Simulation summary

Within HSE06@PBE, the monoclinic HfO₂(010) surface (space group No. 14) (film 7.7 angstroms in thickness) is found to have a calculated band gap of 3.41 eV. When bulk HfO2 (monoclinic, P21/c) is measured, the band gap is 6.0 eV (approximate).